First-principles data

At the r2SCAN level, Sc4RuIr2 (R-3m) shows an EFG Vzz (Ru) of 1.04 ×10²¹ V/m², a ruthenium electric field gradient (EFG) asymmetry parameter of 0.00, a size of the Ru NMR quadrupolar coupling CQ of 11.5 MHz and a highest nuclear quadrupole resonance frequency of ruthenium of 3.46 MHz.
At the r2SCAN+rVV10 level, InSb2Te4 (Cmcm) shows a Te 5s PDOS per atom integrated over occupied states of 1.8, a Te 5s-band center vs. EF (occupied states) of -11.15 eV, a Te 5p PDOS per atom integrated over occupied states of 4.3 and a Te 5p-band center vs. EF (occupied states) of -2.65 eV.
At the r2SCAN level, intermetallic SrAg2Ga3 (#63) shows a Sr 4d contribution to N(EF) in states per eV per Sr atom of 0.28, an Ag 4d contribution to N(EF) in states per eV per Ag atom of 0.047, a Ga 4s contribution to N(EF) in states per eV per Ga atom of 0.044 and a Ga 4p contribution to N(EF) in states per eV per Ga atom of 0.22.
In the lab, CaMn(HAsO4)2·2H2O (P-1) shows a density of 3.05 g/cm³ (fluckite, measured specific gravity). According to r2SCAN+U+rVV10, CaMn(HAsO4)2·2H2O (P-1) has a shear modulus of 23.2 GPa, an elastic modulus (E) of 60.3 GPa, a Poisson coefficient of 0.30, a mass per unit volume of 3.18 g/cm3, a B of 47.5 GPa and a universal anisotropy index A^U of 1.5.
According to r2SCAN, intermetallic Y2Ru3Zn (#166) has an imaginary dielectric function ε2 (interband only) at 3 eV of 15 and an imaginary dielectric function ε2 (interband only) at 5 eV of 6.5.
At the HSE06 level, the sodium palladium selenide Na2PdSe2 (#71) shows a theoretical bandgap of 1.1 eV.
According to r2SCAN, the magnesium silver aluminum germanide Mg3AgAl3Ge2 (#189) has a first-neighbor distance r(Al–Ge) of 2.59 angstrom, a first-neighbor distance r(Ag–Al) of 2.66 angstrom and a first-neighbor distance r(Mg–Ag) of 2.78 angstrom.
According to r2SCAN, Hf4BiAs2P (P-6m2) has a K0 of 127 GPa.
At the r2SCAN+U level, Mn2TiV3(PO4)6 (#1) shows a bulk-to-shear modulus ratio of 2.59, a P-wave velocity VP of 8.03 km/s, a shear wave velocity of 4.06 km/s, an average elastic wave velocity vm of 4.55 km/s, a Debye characteristic temperature of 587 K and a κ_min of 1.7 W/(m K).
According to r2SCAN, intermetallic HfPd3Au2 (#65) has a real part of the relative permittivity at 633 nm of 4.5 and an imaginary relative permittivity (2nk) at 633 nm of 23.
At the r2SCAN level, intermetallic Zr2Fe3Al (#166) shows a Zr 4d contribution to N(EF) in states per eV per Zr atom of 0.99, a Fe 3d contribution to N(EF) in states per eV per Fe atom of 0.57 and an Al 3p contribution to N(EF) in states per eV per Al atom of 0.30.
According to r2SCAN, intermetallic Ba2SrPd2 (#127) has a maximum ρλ over the transport axes of 92.0 ×10⁻¹⁶ Ω m².
At the r2SCAN level, Eu2YbCoC4 (C2/m) shows an electronic DOS at the Fermi energy of 0.58 per eV per atom.
According to r2SCAN, K3Ac2PuO6 (C2/m) has a first-neighbor distance r(Pu–O) of 2.40 angstrom, a first-neighbor distance r(Ac–O) of 2.53 angstrom and a first-neighbor distance r(K–O) of 2.81 angstrom.
At the r2SCAN level, the sodium zinc aluminum fluoride NaZnAlF6 (#163) shows an enthalpy of formation of -3.3 eV per atom.
According to r2SCAN, SrMgPdZn2 (Imm2) has a ħω_p of 5.35 eV, an rms band velocity at the Fermi level of 7.34 ×10⁵ m/s, a ρ0λ product of 13.8 ×10⁻¹⁶ Ω m², a minimum plasma frequency of 4.80 eV, a largest intraband plasma frequency of 5.67 eV and a ρλ product along the best axis of 12.2 ×10⁻¹⁶ Ω m².